* ZrV<sub>3</sub>C<sub>4</sub> in #221: PET-OMAD-S (machine-learned potential) enthalpy of formation -0.48 eV per atom
* Mg<sub>2</sub>ZnBi<sub>2</sub> in #156: PET-MAD-S 1.6 (machine-learned potential) enthalpy of formation -0.18 eV per atom
* ZnGaAsO in #29: HSE06 hybrid DFT enthalpy of formation -0.86 eV per atom
* Ag<sub>3</sub>Al<sub>5</sub> in #10: HSE06 hybrid DFT enthalpy of formation -0.03 eV per atom
* Sr<sub>2</sub>MgAs<sub>2</sub> in #36: r2SCAN meta-GGA enthalpy of formation -1.28 eV per atom
* Cd<sub>2</sub>HgO<sub>3</sub> in #166: DFT-LDA (remark: doubtful: it includes the strain energy of another functional's geometry) enthalpy of formation -1.03 eV per atom
* Cd<sub>6</sub>Se<sub>3</sub>STe<sub>2</sub> in #5: HSE06 hybrid DFT enthalpy of formation -0.70 eV per atom
* Cd3Pt4Al in I4/mmm: HSE06 hybrid DFT enthalpy of formation -0.63 eV per atom
* Hf<sub>2</sub>Zr<sub>2</sub>O in #164: TPSS enthalpy of formation -1.03 eV per atom
* NbMoRuC in P-6m2: r2SCAN meta-GGA enthalpy of formation -0.20 eV per atom
* MgCd<sub>3</sub>HgO<sub>5</sub> in #1: r2SCAN+rVV10 enthalpy of formation -1.33 eV per atom
* NaTlO<sub>2</sub> in #160: r2SCAN meta-GGA enthalpy of formation -1.19 eV per atom